DFT results

SiCl4 on Mo3Si(110) with Si termination and an O precoverage of 8.9 per nm², in-plane cell area 1.35 nm² by rev-vdW-DF2 (remark: the layer has a lower arrangement that the search missed) => longest chlorine-silicon bond length in the adsorbate 2.06 Å
Si2Cl6 adsorbed on Si-terminated TaSi2(10-12) precovered with 15.7 F per nm², 1.53 nm² cell by rev-vdW-DF2 (remark: the surface itself rearranges; the layer rearranges into a lower form than its reference; the layer has a lower arrangement that the search missed; the search may have missed a lower arrangement of the layer; may include a further rebuilding of the surface) => longest chlorine-silicon bond length in the adsorbate 2.06 Å, Si–Si bond distance in the adsorbate 2.35 Å
SiHCl3 on NiSi2(111) with Si termination and an Cl precoverage of 8.7 per nm², in-plane cell area 1.15 nm² by rev-vdW-DF2 (remark: the surface itself rearranges) => longest chlorine-silicon bond length in the adsorbate 2.05 Å, Si–H bond distance in the adsorbate 1.48 Å